ordered In₀.₅Ga₀.₅N (No. 156) by LDA => θ_D^el 458.8 K
Ga2AlP3 (I-4m2) by PET-MAD-S 1.6 (machine-learned potential) => elastic constant C44 62.99 GPa, polycrystalline Poisson's ratio ν (Hill average) 0.245, H_V (empirical estimate) 7.310 GPa, polycrystalline longitudinal sound velocity 6.372 km s⁻¹, transverse wave speed c_T in a polycrystalline solid 3.703 km s⁻¹, θ_D^el 448.2 K
Al3 As6 Ga4 P1 (No. 160) by SCAN => mean atomic volume 22.4 Å^3/atom
Hf1 S1 Se1 (No. 164) by rVV10 => calculated electronic band gap 0.33 eV
Hf1 Mo2 O8 Zr1 (No. 10) by PBE => theoretical density 7.686 g/cc, average distance from each atom to its closest neighbor 2.160 Å, lattice parameter a 6.147 Å, cell parameter along the b axis 3.549 Å, c 6.188 Å, β angle of the conventional unit cell 109.3 °
C3 Si2 (No. 74), at 3 GPa by PBEsol => lattice parameter a 2.570 Å, cell parameter along the b axis 2.926 Å, c 24.34 Å, theoretical density 3.345 g/cc, average distance from each atom to its closest neighbor 1.679 Å, shortest C–neighbor distance in the first coordination shell 1.529 Å
Ge1 Pb1 Sn2 (No. 156) by PET-MAD-S 1.6 (machine-learned potential) => elastic constant C44 16.19 GPa
Al1 C1 Hf1 Nb1 (No. 164) by PBEsol => theoretical density 8.416 g/cc, average distance from each atom to its closest neighbor 2.374 Å, lattice parameter a 3.172 Å, c 14.06 Å, average distance from the Hf site to its 3 nearest neighbors 2.226 Å